With DFT (PBEsol), we obtain for paraelectric PbBi2Ta2O9 (remark: without LO-TO splitting) a top optical phonon of 769 cm⁻¹. With r2SCAN meta-GGA, we obtain for monoclinic Ni2Cu4SnBi7 [#6] a density of 10.38 g/cm³, a mean distance to the nearest neighbour of 2.677 Å, a lattice constant a of 7.668 Å, a lattice constant b of 4.400 Å, a lattice constant c of 9.604 Å and a β of the conventional cell of 105.3 °. With r2SCAN meta-GGA, we obtain for orthorhombic IrSiP [#31] (+1.5% biaxial strain in the (010) plane) an energy relative to the unstrained cell of 7.614 meV/atom and a mean in-plane stress, positive in tension of 5.277 GPa. With MS0, we obtain for hexagonal Na2TaVS4 [#174] (remark: doubtful: the gap is so narrow that the bands may be inverted) a mean electron mass of 0.49 electron masses. With r2SCAN meta-GGA, we obtain for tetragonal Mo4Pt5Pd [#123] an energy of formation of -0.28 eV per atom. With r2SCAN meta-GGA, we obtain for tetragonal RuPt3 [#129] (at 2.5 GPa) a density of states within about 0.2 eV of the Fermi level of 1.231 states/eV per atom. Calculations on rhombohedral Y3Co7Ru2 [#166] with r2SCAN meta-GGA yield an energy of formation of -0.12 eV per atom. Calculations on tetragonal YPt3Ge [#99] with r2SCAN meta-GGA yield an elastic constant C33 of 203.3 GPa, an elastic constant C44 of 35.81 GPa, a Poisson's ratio (Hill average) of 0.324, a longitudinal speed of sound in a polycrystal of 3.900 km/s, a transverse speed of sound in a polycrystal of 1.992 km/s and an elastic Debye temperature of 250.6 K. Calculations on cubic Sc3InO [#221] with DFT (PBEsol) yield a bulk modulus of 108 GPa. With LAK, we obtain for Hf2B3C [Imm2] a density of states within about 0.2 eV of the Fermi level of 0.268 states/eV per atom. Calculations on trigonal ZrSiC2 [#156] (+1.5% biaxial strain in the (0001) plane) with r2SCAN meta-GGA yield a volume of 13.6 Å³ per atom. Calculations on tetragonal CrPt4Ni3 [#139] (-3.6% uniaxial strain along [001], other dimensions held) with HISS yield a density of states within about 0.2 eV of the Fermi level of 0.281 states/eV per atom, a spin polarisation near the Fermi level of -43.44 % and a largest spin moment on one atom of 3.060 μB.